{"formula": "FeNbO₄", "sg": "No. 12", "case": "S on the O site (SO) (site 2 of 4), 1/24 substitution", "xc": "r2SCAN+rVV10", "remark": "not the ground state; doubtful: it includes the strain energy of another functional's geometry", "substitution energy [eV]": 3.43}
{"formula": "HfPt2Cu", "sg": "Pmmn", "xc": "PBEsol", "near-Fermi-level density of states (DOS, window half-width ≈ 0.2 eV) [states/eV per atom]": 0.370}
{"formula": "Pt₇Ni₂", "case": "film with its surfaces parallel to the (112̄0) planes, approximately 7 Å thick, {211} in cubic notation, with palladium replacing the outermost platinum", "xc": "LDA", "electron work function [eV]": 5.36}
{"formula": "In₅Al₂Sb₇", "sg": "No. 1", "case": "Pb on the In site (PbIn) (site 1 of 3), 1/10 substitution", "xc": "r2SCAN", "lattice parameter a [Å]": 6.480, "lattice parameter b [Å]": 7.934, "unit-cell edge length c [Å]": 10.23, "average nearest-neighbor distance at the 4-coordinate dopant site [Å]": 2.982, "lattice volume change on a per-atom basis [%]": 1.667}
{"formula": "TaCoNi₂", "case": "film with its surfaces parallel to the (100) planes, approximately 7 Å thick, with Mn on the outermost Co sites", "xc": "PBEsol", "net magnetic moment μ [μ_B/atom]": 0.52}
{"formula": "Mg₂SeI₂", "sg": "No. 166", "case": "2D form, thickness 1 layer", "xc": "r2SCAN+D3(BJ)", "hole effective mass mh* harmonically averaged over directions [m_0]": 0.473}
{"formula": "HfO₂", "sg": "No. 60", "case": "F on the O site (FO), 1/16 substitution", "xc": "MS0", "calculated widest DOS gap near the Fermi level EF [eV]": 4.914, "calculated E_gap (HOMO-LUMO) [eV]": 0.000, "observed": "HfO2 (phase not stated): band gap 6.0 eV (gate oxide)"}
{"formula": "AuAsO4", "sg": "I-4", "case": "(100) surface, 12.1 Å film", "xc": "LDA", "E_vac − E_CBM [eV]": 6.43}